Relaxed structures from a DFT study of these cases:
- bulk wurtzite Al0.67Sc0.33N; ordered alloy with zigzag chains of the rarer cation, stress-free
- bulk bcc Mo; stress-free
- a shorted capacitor of wurtzite Al0.67Sc0.33N (0001) between Mo(110) electrodes; 8 cation planes thick, ordered alloy with zigzag chains of the rarer cation, bcc Mo strained to fit the film, abrupt single-domain model

They can include metastable forms, forms that only their symmetry keeps from distorting, and reference structures, such as a clean host or a free molecule. Many lattices were held, and may come from another functional. Learned potentials proposed many of the starting structures, and made any amorphous part.

A periodic stack of film and electrode (48 Al, 60 Mo, 72 N and 24 Sc atoms), relaxed in r2SCAN+rVV10 with its third lattice vector free:
204
Lattice="5.6364 0 0 -2.8182 14.7152 0 -2.2039 -0.2396 31.4727" pbc="T T T"
Al -0.124 6.542 0.021
N 2.817 1.815 1.815
N -0.04 3.104 1.838
N 2.947 11.647 1.822
N 0.101 12.86 1.8
N 0.004 6.638 1.892
N 2.815 7.967 1.875
N 5.4 0.023 2.061
N 2.538 4.874 2.089
N -0.189 9.772 2.063
Sc 1.921 9.815 2.296
Sc -0.938 14.673 2.259
Sc -1.012 4.894 2.384
Al 1.847 13.03 2.45
Al 4.573 1.678 2.481
Al 1.74 3.203 2.476
Al 1.765 6.558 2.506
Al -1.028 8.1 2.455
Al -0.95 11.464 2.467
N 4.507 1.777 4.345
N 1.675 3.084 4.344
N -1.1 8.004 4.339
N -1.064 11.574 4.331
N 1.748 12.912 4.319
N 1.707 6.663 4.378
N 1.968 -0.032 4.46
N -0.896 4.886 4.55
N 1.984 9.8 4.486
Sc -0.118 -0.009 4.805
Sc -0.105 9.782 4.813
Al 2.732 1.644 4.932
Sc 2.651 4.871 4.867
Al 2.762 8.118 4.934
Al 2.789 11.471 4.927
Al -0.034 13.022 4.924
Al -0.091 3.208 4.961
Al -0.077 6.564 4.959
N 2.815 1.754 6.812
N -0.001 3.108 6.836
N 0.003 6.664 6.84
N 2.828 8.016 6.819
N 2.849 11.58 6.805
N 0.03 12.916 6.803
N -0.214 -0.017 6.976
N 2.587 4.882 7.037
N -0.207 9.792 6.989
Sc 1.867 -0.034 7.333
Sc -0.96 4.887 7.348
Sc 1.877 9.806 7.327
Al 4.599 1.648 7.409
Al 1.781 3.194 7.429
Al 1.788 6.576 7.426
Al -1.029 8.125 7.416
Al -1.011 11.473 7.41
Al 1.805 13.019 7.411
N 4.526 1.75 9.285
N 1.713 3.096 9.309
N 1.715 6.675 9.312
N -1.108 8.024 9.294
N -1.094 11.577 9.295
N 1.724 12.915 9.295
N 1.951 -0.027 9.478
N -0.883 4.884 9.535
N 1.954 9.804 9.48
Sc -0.133 -0.023 9.822
Sc 2.654 4.884 9.818
Sc -0.13 9.801 9.815
Al 2.756 1.644 9.901
Al -0.071 3.178 9.894
Al -0.071 6.59 9.893
Al 2.756 8.132 9.902
Al -2.87 11.477 9.911
Al -0.053 13.016 9.91
N 2.835 1.745 11.777
N 0.012 3.07 11.769
N 0.003 6.697 11.769
N 2.828 8.037 11.784
N -2.794 11.575 11.797
N 0.023 12.918 11.793
N -0.21 -0.02 11.964
N 2.582 4.885 12.038
N -0.208 9.798 11.967
Sc -0.917 4.878 12.209
Sc 1.867 -0.025 12.339
Sc 1.864 9.812 12.342
Al -1.032 1.64 12.407
Al 1.777 3.159 12.373
Al 1.772 6.607 12.359
Al -1.031 8.137 12.398
Al -1.01 11.471 12.406
Al 1.803 13.027 12.404
N 1.686 6.675 14.238
N -1.117 1.754 14.284
N 1.703 3.091 14.257
N -1.12 8.026 14.276
N -1.07 11.563 14.284
N 1.737 12.937 14.277
N -0.88 4.871 14.355
N 1.952 -0.005 14.497
Sc 2.682 4.883 14.523
N 1.947 9.803 14.528
Al -0.099 6.543 14.832
Sc -0.135 -0.004 14.874
Al 2.752 1.681 14.937
Al -0.079 3.207 14.862
Al 2.733 8.087 14.88
Sc -0.144 9.787 14.889
Al -2.854 11.505 14.889
Al -0.042 13.026 14.902
N 0.004 3.1 16.728
N -0.057 6.621 16.688
N 2.83 1.848 16.829
N 2.79 7.915 16.752
N -2.734 11.629 16.753
N 0.06 12.92 16.764
N -0.224 0.012 17.014
N -0.185 9.76 17.079
Sc 2 9.809 17.284
Sc 1.893 -0.02 17.415
Al -1.082 8.026 17.401
Al -0.975 11.51 17.439
Al -1.019 1.687 17.475
Sc -0.855 4.841 17.454
Al 1.618 6.618 17.511
Al 1.831 13.032 17.458
Al 1.693 3.172 17.58
Mo -0.095 9.717 19.361
Mo -0.55 0.028 19.821
Mo 1.377 4.952 19.79
Mo 0.344 2.533 20.002
Mo 3.198 2.476 20.021
Mo -0.601 7.363 20.035
Mo 2.23 7.386 20.01
Mo -1.524 4.964 20.126
Mo -2.608 9.88 20.087
Mo 1.167 12.339 20.063
Mo -1.611 12.366 20.054
Mo 2.247 0.032 20.179
N 1.063 10.398 20.869
Mo -0.593 11.085 22.146
Mo -1.496 1.324 22.196
Mo 1.29 1.309 22.195
Mo 2.232 3.739 22.192
Mo -0.529 3.754 22.196
Mo -2.473 6.185 22.202
Mo 0.389 6.191 22.213
Mo -1.549 8.635 22.189
Mo 1.248 8.673 22.175
Mo -2.49 13.596 22.23
Mo 0.385 13.583 22.225
Mo -3.303 11.17 22.327
Mo -0.556 0.101 24.444
Mo 0.38 2.545 24.446
Mo 3.21 2.54 24.44
Mo -1.501 4.985 24.441
Mo 1.34 4.999 24.432
Mo -0.584 7.419 24.411
Mo 2.232 7.448 24.408
Mo -2.456 9.89 24.43
Mo 0.331 9.885 24.422
Mo 1.254 12.353 24.443
Mo 2.24 0.101 24.455
Mo -1.496 12.36 24.457
Mo 0.43 6.22 26.639
Mo -1.555 8.659 26.623
Mo 1.262 8.666 26.592
Mo -3.475 11.138 26.605
Mo -1.469 1.314 26.708
Mo 1.335 1.317 26.683
Mo -0.499 3.784 26.699
Mo 2.317 3.759 26.699
Mo -2.39 6.225 26.681
Mo -0.643 11.107 26.711
Mo -2.503 13.552 26.672
Mo 0.339 13.581 26.655
Mo -2.812 10.088 28.715
Mo 2.166 0.187 28.762
Mo 1.582 4.944 28.822
Mo -0.452 7.381 28.784
Mo -1.555 12.338 28.843
Mo -0.594 -0.1 28.897
Mo -2.219 2.452 28.878
Mo 0.431 2.582 28.927
Mo -1.486 5.058 28.899
Mo -3.388 7.608 28.914
Mo 0.016 9.693 28.994
Mo 1.074 12.336 28.981
N 2.133 1.625 30.585
N -3.188 11.391 30.565
N -0.734 2.771 30.748
N -0.381 12.684 30.741
N -0.583 6.419 30.779
N -3.307 7.752 30.978
N 2.437 4.688 31.1
N -0.151 9.588 31.219
N -3.107 14.438 31.248
Sc 3.28 -0.168 31.341
Sc -2.258 9.515 31.331
Al 0.428 1.41 31.43
Sc 0.342 4.613 31.373
Al -2.202 12.814 31.42
Al -2.452 3.014 31.468
Al 0.546 7.847 31.46
Al 0.653 11.247 31.452
